Simulation summary

r2SCAN gives Ag2Au4Bi (Cmcm) an energy of formation of 0.0 eV/atom.